Simulation summary

compound; case; theory; result
the sixth transition state in the aqueous cleavage of the Si-O bond of Si(NH2)3-OSiH3 (a cluster model of silicon oxynitride) by HF with H3O⁺; "3 further explicit waters, etchant at 1 mol/L, its parts already together, associative path; at this point: Si-O breaks"; B3LYP-D4/C-PCM; "Si-O distance (bond to the leaving group) 2.815 Å; magnitude of the imaginary frequency 62 cm-1"
second intermediate in the aqueous cleavage of the Si-O bond of Si(OSiH3)2(OH)-OSiH3 (a cluster model of SiO2) by acetic acid; "3 further explicit waters, etchant at 1 mol/L, associative path; at this point: adduct"; B3LYP-D4/C-PCM; Si-O distance (bond to the leaving group) 1.863 Å
second transition state in the aqueous cleavage of the Si-O bond of Si(OH)3-OAs(OH)2 (a cluster model of arsenic-doped oxide) by HF with H3O⁺; "3 further explicit waters, etchant at 1 mol/L, its parts already together, associative path; at this point: 2 H transfers"; B3LYP-D4/C-PCM; "Si-O distance (bond to the leaving group) 1.688 Å; magnitude of the imaginary frequency 743 cm-1"
second intermediate state on the reaction path for Si–O bond rupture by HF in water-solvated Si(OH)2F-OSiH3 (cluster model for SiO2); "3 further explicit waters, etchant at 1 mol/L, associative path; at this point: adduct"; B3LYP-D4/C-PCM; Si-O distance (bond to the leaving group) 1.866 Å
second transition state in the aqueous cleavage of the Si-O bond of SiF3-OGe(OH)3 (a cluster model of SiGe's oxide) by OH⁻; "3 further explicit waters, etchant at 1 mol/L, associative path; at this point: Si-O forms"; B3LYP-D4/C-PCM; "Si-O distance (bond to the leaving group) 1.724 Å; magnitude of the imaginary frequency 98 cm-1; Si-O distance (forming bond) 2.813 Å; angle between the forming bond and the bond to the leaving group 84 degrees"
intermediate in the aqueous cleavage of the Si-O bond of Si(CH3)2(OH)-OSi(OH)3 (a cluster model of a low-k organosilicate) by HF; "3 further explicit waters, etchant at 1 mol/L, associative path; at this point: adduct"; B3LYP-D4/C-PCM; "Si-O distance (bond to the leaving group) 1.805 Å; Si-F distance (new bond) 1.801 Å; angle between the new bond and the bond to the leaving group 170 degrees"
the third intermediate in the aqueous cleavage of the Si-O bond of Si(OH)3-OGe(OH)3 (a cluster model of SiGe's oxide) by water (helped by H3PO4); "3 further explicit waters, etchant at 1 mol/L, associative path; at this point: adduct"; B3LYP-D4/C-PCM; Si-O distance (bond to the leaving group) 2.003 Å
second transition state in the aqueous cleavage of the Si-O bond of SiH-O at a corner of the cage Si4O6, whose other corners bear H (a cluster model of hydrogen silsesquioxane) by water; "3 further explicit waters, in pure water, associative path; at this point: 2 H transfers"; B3LYP-D4/C-PCM; "Si-O distance (bond to the leaving group) 1.695 Å; magnitude of the imaginary frequency 526 cm-1"
the second transition state in the aqueous cleavage of the Si-O bond of Si(OPO(OH)2)(OSiH3)2-OSiH3 (a cluster model of SiO2) by HF; "3 further explicit waters, etchant at 1 mol/L, associative path; at this point: H transfer"; B3LYP-D4/C-PCM; "Si-O distance (bond to the leaving group) 1.824 Å; magnitude of the imaginary frequency 544 cm-1"
third intermediate in the aqueous cleavage of the Si-O bond of SiF3-OSiH3 (a cluster model of SiO2) by HO2⁻ (keeping its O-O bond); "3 further explicit waters, etchant at 1 mol/L, associative path; at this point: adduct"; B3LYP-D4/C-PCM; Si-O distance (bond to the leaving group) 1.717 Å
first transition state for Si-O bond cleavage by F⁻ in the SiO2 cluster model Si(OH)F2-OSiH3 in water; "no further explicit waters, etchant at 1 mol/L, associative path; at this point: Si-F forms and H transfer"; B3LYP-D4/C-PCM; "Si-O distance (bond to the leaving group) 1.611 Å; magnitude of the imaginary frequency 158 cm-1; Si-F distance (forming bond) 2.514 Å; angle between the forming bond and the bond to the leaving group 79 degrees"
third intermediate in the aqueous cleavage of the Si-O bond of SiF3-OSi(OSiH3)3 (a cluster model of SiO2) by HF with H3O⁺; "3 further explicit waters, etchant at 1 mol/L, its parts already together, associative path; at this point: adduct"; B3LYP-D4/C-PCM; Si-O distance (bond to the leaving group) 1.898 Å